Simulation summary

At the r2SCAN level, DyIr3B2 (#191) (remark: metallic, and in good metals electrons carry most of the heat) shows a bulk/shear modulus ratio of 1.97, a longitudinal sound velocity of 5.32 km s⁻¹, a shear sound velocity of 2.93 km s⁻¹, an average sound velocity of 3.26 km s⁻¹, a characteristic Debye temperature Θ of 410 K and a minimum lattice thermal conductivity κ_min of 1.1 W m-1 K-1.
According to r2SCAN+rVV10, mixed-valence perovskite CsAuBr3 has a bulk/shear modulus ratio of 2.21, a longitudinal sound velocity of 2.34 km s⁻¹, a shear sound velocity of 1.24 km s⁻¹, an average sound velocity of 1.39 km s⁻¹, a characteristic Debye temperature Θ of 129 K and a minimum lattice thermal conductivity κ_min of 0.26 W m-1 K-1.